Calculated properties

HSE06 ΔSCF on r2SCAN+rVV10 geometries predicts that a Si atom (in C3H9Si; bonded to 3 C, and to O of the surface) of the adsorbed product of the step SiMe3(NMe2) → SiMe3* + NMe2* on clean (1̄11) face of HfO₂ in the monoclinic phase (adsorbate coverage of 0.76 per nm²) (remark: its lab check passed, but had no case like this; the product may have lower forms) has a Si 2p3/2 BE (vs. E_vac of the adsorbate-free surface, one-point calibration to experiment) of 106.10 eV.
r2SCAN ΔSCF on r2SCAN+rVV10 geometries gives a surface Si atom (bonded to 4 O, and to N of the adsorbate; 1.5 Å below the adsorbate-free surface's top heavy atom) beside intact adsorbed aniline on dehydrated amorphous SiO₂ surface exposing strained silicon atoms and bearing 1.4 free OH groups per square nanometer (adsorbate coverage of 0.69 per nm²) (remark: its lab check passed, but had no case like this; one small patch, and a learned potential made the glass; the surface is metastable, as it has a lower form) a Si 2p3/2 BE (vs. E_vac of the adsorbate-free surface, one-point calibration to experiment) of 109.24 eV, a Si 2p3/2 core-level shift with respect to the substrate line of 0.43 eV, a Si 2p3/2 XPS shift due to initial-state effects, measured from the substrate's own peak of 0.74 eV and a Si 2p3/2 XPS shift due to final-state effects, measured from the substrate's own peak of -0.31 eV.
r2SCAN ΔSCF on r2SCAN+rVV10 geometries predicts that a surface Si atom (bonded to F and 3 Si; 1.6 Å below the surface's top heavy atom; one of 9 alike) of F-terminated Si(111) (one F per top-layer Si atom) (remark: an idealized termination) has a Si 2p3/2 core ionization energy (vacuum-level reference, calibrated using one measured peak) of 106.94 eV, a Si 2p3/2 core-level shift with respect to the substrate line of 0.95 eV, a Si 2p3/2 XPS shift due to initial-state effects, measured from the substrate's own peak of 0.50 eV and a Si 2p3/2 XPS shift due to final-state effects, measured from the substrate's own peak of 0.45 eV.
r2SCAN ΔSCF on r2SCAN+rVV10 geometries predicts that a Si atom (in C6H14NSi; bonded to N, and to 3 Ir of the surface) of reacted SiH3(NiPr2) (split into C6H14NSi (on Ir) and 3 × H (on Ir)) on clean Ir(111) (adsorbate coverage of 0.98 per nm²) (remark: its lab check passed, but had no case like this; other products may be lower) has a Si 2p3/2 binding energy (referenced to the Fermi level, calibrated to one measured line) of 99.72 eV.
r2SCAN ΔSCF on r2SCAN+rVV10 geometries gives a Si atom (bonded to 2 H and 2 Cl, and to O of the surface) of intact adsorbed SiH2Cl2 on amorphous Al₂O₃ surface at a coverage of 7.2 OH per nm² (adsorbate coverage of 0.90 per nm²) (remark: its lab check passed, but had no case like this; one small patch, and a learned potential made the glass; the surface is metastable, as it has a lower form; a bond of the surface opens) a Si 2p3/2 BE (vs. E_vac of the adsorbate-free surface, one-point calibration to experiment) of 107.38 eV.
HSE06 ΔSCF on r2SCAN+rVV10 geometries gives a surface Si atom (bonded to 4 N, and to F of the adsorbate; 1.8 Å below the adsorbate-free surface's top heavy atom) beside reacted XeF2 (split into Xe (with no bond to the surface) and 2 × F (on Si)) on non-crystalline Si₃N₄ functionalized with NH₂ at 4.3 groups/nm² and NH at 4.3 groups/nm² (adsorbate coverage of 0.86 per nm²) (remark: its lab check passed, but had no case like this; one small patch, and a learned potential made the glass; the surface is metastable, as it has a lower form; other products may be lower) a Si 2p3/2 BE (vs. E_vac of the adsorbate-free surface, one-point calibration to experiment) of 105.61 eV and a Si 2p3/2 core-level shift with respect to the substrate line of 0.35 eV.
PBEsol ΔSCF on r2SCAN+rVV10 geometries predicts that a surface Si atom (bonded to 2 Si and 4 Ti, and to C of the adsorbate; level with the adsorbate-free surface's top heavy atom) beside reacted hexafluorobutadiene (split into C4F3 (on Si and Ti) and 3 × F (on Ti)) on bare (001) surface of C54-TiSi₂ (adsorbate coverage of 0.64 per nm²) (remark: its lab check passed, but had no case like this; the thin slab distorts; the surface is metastable, as it has a lower form; other products may be lower) has a Si 2p3/2 binding energy (referenced to the Fermi level, calibrated to one measured line) of 99.60 eV and a Si 2p3/2 core-level shift with respect to the substrate line of 0.44 eV.
r2SCAN ΔSCF on r2SCAN+rVV10 geometries predicts that a surface Si atom (bonded to 4 Ni and Si, and to C of the adsorbate; level with the adsorbate-free surface's top heavy atom) beside intact adsorbed COS on clean NiSi(010) surface (indexed in Pnma with b as the shortest axis) (adsorbate coverage of 0.89 per nm²) (remark: its lab check passed, but had no case like this; the thin slab distorts; the surface is metastable, as it has a lower form) has a Si 2p3/2 binding energy (referenced to the Fermi level, calibrated to one measured line) of 99.20 eV, a Si 2p3/2 core-level shift with respect to the substrate line of -0.36 eV, a Si 2p3/2 XPS shift due to initial-state effects, measured from the substrate's own peak of -0.43 eV and a Si 2p3/2 XPS shift due to final-state effects, measured from the substrate's own peak of 0.07 eV.
r2SCAN ΔSCF on r2SCAN+rVV10 geometries gives a surface Si atom (bonded to Si and 2 Ge, and to O of the adsorbate; 0.1 Å below the adsorbate-free surface's top heavy atom) beside reacted CF3COOH (turned into C2H2F3O2 (with H from the slab, on Si)) on (100)-oriented Si₀.₅Ge₀.₅ in the 2×1 dimer reconstruction with one chemisorbed H at every dimer atom (adsorbate coverage of 0.82 per nm²) (remark: one random arrangement of the alloy; other products may be lower) a Si 2p3/2 BE (vs. E_vac of the adsorbate-free surface, one-point calibration to experiment) of 104.87 eV, a Si 2p3/2 core-level shift with respect to the substrate line of 0.92 eV, a Si 2p3/2 XPS shift due to initial-state effects, measured from the substrate's own peak of 0.60 eV and a Si 2p3/2 XPS shift due to final-state effects, measured from the substrate's own peak of 0.32 eV.
r2SCAN ΔSCF on r2SCAN+rVV10 geometries gives a Si atom (in C2H6Si; bonded to 2 C, and to 3 Co of the surface) of reacted SiMe3Cl (split into C2H6Si (on Co), CH3 (on Co) and Cl (on Co)) on clean Co(0001) (adsorbate coverage of 1.19 per nm²) (remark: its lab check passed, but had no case like this; other products may be lower) a Si 2p3/2 binding energy (referenced to the Fermi level, calibrated to one measured line) of 99.16 eV.
HSE06 ΔSCF on r2SCAN+rVV10 geometries gives a Si atom (in SiH3; bonded to 3 H, and to O of the surface) of the adsorbed product of the step O-H* + SiH3(NiPr2) → O-SiH3* + HNiPr2 on amorphous InGaZnO4 with 6.9 OH per nm² (coverage 0.86 per nm²) (remark: its lab check passed, but had no case like this; one small patch, and a learned potential made the glass; the surface is metastable, as it has a lower form; the product may have lower forms) a Si 2p3/2 BE (vs. E_vac of the adsorbate-free surface, one-point calibration to experiment) of 106.10 eV.
PBEsol ΔSCF on r2SCAN+rVV10 geometries gives a Si atom (bonded to 4 Cl) of intact adsorbed SiCl4 on bare Mo(110) (coverage 0.89 per nm²) (remark: its lab check passed, but had no case like this; at best metastable, as a reacted form is lower) a Si 2p3/2 binding energy (referenced to the Fermi level, calibrated to one measured line) of 102.98 eV.
HSE06 ΔSCF on r2SCAN+rVV10 geometries predicts that a Si atom (bonded to 3 H and O) of gaseous silanol (SiH3(OH)) (isolated, in vacuum) has a Si 2p3/2 core ionization energy (vacuum-level reference, calibrated using one measured peak) of 107.65 eV and a ΔBE(Si 2p3/2) vs. gas-phase SiH₄ (reference Si bonded to 4 H) of 0.55 eV.
r2SCAN ΔSCF on r2SCAN+rVV10 geometries gives a Si atom (bonded to N and 3 C) of intact adsorbed SiMe3(NMe2) on clean Cu(111) (adsorbate coverage of 1.14 per nm²) (remark: its lab check passed, but had no case like this; the hole is probably overscreened in this small cell) a Si 2p3/2 binding energy (referenced to the Fermi level, calibrated to one measured line) of 101.06 eV.